Formula & Case & Method & Remark & Result \\
\hline
a-Si3N4 surface (4.3 NH2 nm⁻², 4.3 NH nm⁻²) & band of the C-H stretch of CH3 bonded to N (the 2nd highest in wavenumber of 3 such; one mode per cell) at the reacting site after the step N-H* + Hf(NMe2)4 → N-Hf(NMe2)3* + HNMe2, 1.2 nm² cell & rev-vdW-DF2 & one small patch, and a learned potential made the glass; the product may have lower forms & mean length of the bonds involved in the stretch 1.107 Å \\
(101) surface of α-cristobalite SiO2 with 4.9 Q³ silanols/nm² & band of the O-H stretch of weakly hydrogen-bonded OH bonded to Si (2 modes per cell) at the reacting site after the step O-SiMe3* + HfCl4 → O-HfCl3* + SiMe3Cl (earlier: SiMe3(NMe2) binds at O-H and loses NMe2 as HNMe2), 1.6 nm² cell & PBEsol & the product may have lower forms & mean length of the bonds involved in the stretch 0.978 Å \\
bare Ru(0001) & band of the symmetric N-C stretch of CH3 bonded to N (4 modes per cell) at the reacting site after the step Hf(NMe2)4 → Hf(NMe2)3* + NMe2*, 1.0 nm² cell & r2SCAN+rVV10 & the product may have lower forms & mean length of the bonds involved in the stretch 1.460 Å; axial component of the bond's Cartesian interatomic force constant 18.7 eV/Å² \\
amorphous InGaZnO4 surface carrying 6.9 × 10¹⁴ OH/cm² & band of the Ga-O stretch of OH bonded to Ga and W (mixed with the antisymmetric W-F stretch of F bonded to W; Ga-F stretch of F bonded to Ga and W; one mode per cell) at the reacting site before the step O-WF5* + H2O → O-WF4(OH)* + HF (earlier: WF6 binds at O-H and loses F as HF), 1.2 nm² cell & PBEsol & one small patch, and a learned potential made the glass & mean length of the bonds involved in the stretch 1.964 Å \\
otherwise H-passivated (110) surface of Si & band of the symmetric Ge-Cl stretch of Cl bonded to Ge (mixed with the Ge-Si stretch of Si bonded to Ge and three Si; motion of the slab's own bonds; one mode per cell) at the reacting site after the step GeCl4(g) → GeCl3* + Cl* (at two bonded surface atoms (bare Si and bare Si)), 1.3 nm² cell & r2SCAN+rVV10 & the product may have lower forms & mean length of the bonds involved in the stretch 2.161 Å; axial component of the bond's Cartesian interatomic force constant 12.3 eV/Å² \\